Simulation summary

| crystal | space group | theory | volume per atom [Å^3/atom] |
|---|---|---|---|
| Ti3MoGa | C2/m | r2SCAN meta-GGA | 16.1 |
| C11H20Cl3NO3 | P21 | r²SCAN+rVV10 | 9.5 |
| Sn4PtPd15 | P4/mmm | r2SCAN meta-GGA | 15.8 |
| TiTlCsTe3 | C2/c | r²SCAN+rVV10 | 37.8 |
| Ni12MoSb3 | P4/mmm | r2SCAN meta-GGA | 12.4 |
| V5GeB2 | I4/mcm | r2SCAN meta-GGA | 11.3 |
| Zr2N2Se | P-3m1 | r2SCAN meta-GGA | 15.3 |
| WNbSeS3 | Pm | r²SCAN+rVV10 | 19.4 |
| Y5BS4 | I4/m | r2SCAN meta-GGA | 21.0 |
| InAg3Sr2 | Cm | r2SCAN meta-GGA | 26.6 |
| RhTaTi | Cmcm | r2SCAN meta-GGA | 15.9 |
| Ga5CuIrLa | Imm2 | r2SCAN meta-GGA | 17.9 |
| La6Co3Ge | P21/m | r2SCAN meta-GGA | 27.2 |
| HfCu2Te2S | C2/m | r2SCAN meta-GGA | 23.2 |
| RbSnMoF6 | Imma | r²SCAN+U | 18.1 |
| AlPt8 | I4/mmm | r2SCAN meta-GGA | 15.0 |